DFT results

Task: estimate the rev-vdW-DF2 result for (CH₃)₂NNH₂* on (CH₃)₃CN-precovered Mo(110), 2.9 (CH₃)₃CN nm⁻² (1.75 nm² of surface per periodic cell).
Answer: minimum adsorbate–surface N–Mo distance 2.37 angstrom, longest carbon-nitrogen bond length in the adsorbate 1.46 angstrom and N–N bond length in the adsorbate 1.45 angstrom

Task: estimate the DFT-r2SCAN result for the P-4m2 phase of InAlP₂ with beryllium substituted for 6.25% of its indium atoms (6.8×10²⁰ dopants per cm³) (atomically ordered alloy, neutral dopants on a regular lattice, r2SCAN cell of the dopant-free crystal) (remark: the same calculation in HSE06 missed its lab check).
Answer: Δm*_opt/m*_opt due to SOC (undoped host, rigid bands, same p) 3 %

Task: estimate the r²SCAN+rVV10 result for the band of the Si-O stretch of O bonded to Ru and Si (one mode per cell) at the reacting site before the step O-H* + O-Ru(C5H5)* → (O)2Ru* + CpH (earlier: RuCp2 binds at O-H and loses Cp as CpH) on amorphous SiO2 with 4.1 OH per nm² (1.5 nm² cell) (remark: one small patch, and a learned potential made the glass).
Answer: mean internuclear distance r of the bonds taking part in the stretch 1.577 angstrom, axial component of the bond's Cartesian interatomic force constant 35.1 eV/Å² and fraction of the band's vibrational character from the assigned motion 71 %

Q: What does r²SCAN+rVV10 on rev-vdW-DF2 geometries give for an ordered monolayer of the carboxylic acid C11H5F17O2 (R-COOH → RCOO* + H*, R = 1H,1H,2H,2H-perfluorodecyl, H* on a surface anion) on bare β-Ga₂O₃(010) (packing density 2.91 molecules/nm², 2 per supercell) (remark: this kind of calculation missed its lab check; such changes were mostly too negative)?
A: The ΔWF upon coating (vacuum-level offset, band bending not included) is -0.02 eV.

Q: What does LC-ωPBE-D3(BJ)/SMD//B3LYP-D4 give for the cleavage of the W–O bond by aqueous F⁻ in the WO₂(OH)-OWO₂OH cluster model of WO₃ (pathway with the entering group first bound to the metal, at 1 M etchant with 4 more explicit waters) (remark: this method missed its lab check; includes the metal's uptake of water; the metal may hold too few waters; forms with a further bridge, which can be much lower, were left out)?
A: The relative Gibbs energy of the post-reaction complex (25 °C, separated reactants as zero) is -59.4 kJ/mol.

Task: estimate the one-shot HSE06 on r²SCAN+rVV10 orbitals and geometries result for a free-standing (100) film of 6 cation layers cut from monoclinic (P21/c) Hf0.5Zr0.5O2 (Hf and Zr in alternate planes, with 1 × (O replaced by 2 F) on each face per 27 Å² cell) (remark: not checked against measurements; the k-mesh can miss a band edge).
Answer: energy from the valence band maximum to the vacuum level (average of both surfaces) 9.79 eV and χ (mean of both faces) 4.19 eV

Q: What does r²SCAN+rVV10//rev-vdW-DF2 give for the reaction CoCp2(g) + 20/3 O3(g) → Co(s) + 10 CO2(g) + 5 H2(g) (remark: this method missed its lab check, putting depositions too far uphill)?
A: The reaction energy (electronic) is -52.26 eV, the ΔG_rxn (200 °C, each gas at 1 bar) is -57.05 eV, the ΔG_rxn (300 °C, each gas at 1 bar) is -57.94 eV and the ΔG_rxn (400 °C, each gas at 1 bar) is -58.84 eV.

Task: estimate the transition-state theory on HSE06//r²SCAN+rVV10 with r²SCAN+rVV10's prefactor result for an isolated Co adatom on Cl-terminated Si(100)-(2×1) (one Cl per dimer atom) (remark: the same calculation in r2SCAN+rVV10 missed its lab check on barriers; it lies within the top layers, so is no ordinary adatom; the saddle lies beneath the surface; functionals disagree on its spin).
Answer: Γ_hop per path in the easiest direction at 25 °C 0.63 s⁻¹, Γ_hop per path in the easiest direction at 100 °C 240 s⁻¹, Γ_hop per path in the easiest direction at 250 °C 210000 s⁻¹ and Γ_hop per path in the easiest direction at 400 °C 9.1e+06 s⁻¹

Task: estimate the DFT-HSE06 result for interstitial Si (Siᵢ) in 3C-silicon carbide (3C stacking, S = 1 center with charge +2, roughly C_3v-symmetric) (remark: such values missed their lab check; the ground state is unsure; the cell is far too small for this state; not corrected for spin contamination; values under 150 MHz may be the supercell's).
Answer: axial ZFS DSS from the spin-spin interaction alone 7 MHz and spin-spin ZFS parameter abs(ESS) 0.00 MHz

Task: estimate the HSE06 on r²SCAN geometries result for a Zn atom (bonded to 4 O; 3.44 Å from the defect) at an O vacancy (charge +2; the missing O was bonded to 1 Ga and 3 Zn; nearest metals Zn at 2.3 Å, Zn at 2.4 Å, Zn at 2.5 Å, Ga at 3.1 Å and Zn at 3.4 Å) in gallium zinc oxide (amorphous, 1 Ga per 5 Zn) (remark: such values missed their lab check; a learned potential made the glass; includes a lasting rearrangement of the glass).
Answer: ⁶⁷Zn NQCC (C_Q) -22.9 MHz

Task: estimate the rev-vdW-DF2 result for CHC(O)CHCC adsorbed on Al/Ru-terminated RuAl(110).
Answer: minimum adsorbate–surface C–Ru distance 1.97 angstrom, minimum adsorbate–surface C–Al distance 2.15 angstrom, minimum adsorbate–surface O–Al distance 1.85 angstrom, minimum adsorbate–surface O–Ru distance 2.27 angstrom, length of the longest C-C bond within the adsorbed species 1.46 angstrom and longest carbon-hydrogen bond length in the adsorbate 1.10 angstrom

Q: What does DFT-HSE06 give for an N vacancy in the near-interface region of Si₃N₄ on polar-face Al₀.₂₅Ga₀.₇₅N (d = 1.5 Å into a-Si₃N₄ from the metal-polar (0001) Al₀.₂₅Ga₀.₇₅N interface (#1), site coordinated by 1 Ga and 2 Si) (remark: one site in one model; the defect moves or rebonds away from this site; not converged with the cell's size; this method missed its lab check)?
A: The Et − Ev (+1/-1), Al₀.₂₅Ga₀.₇₅N is 2.48 eV, the EC − Et (+1/-1, Al₀.₂₅Ga₀.₇₅N) is 1.24 eV, the thermodynamic transition level ε(+1/-1) relative to the valence band maximum of amorphous Si₃N₄ is 1.80 eV and the trap level (+1/-1) below EC of a-Si₃N₄ is 2.64 eV.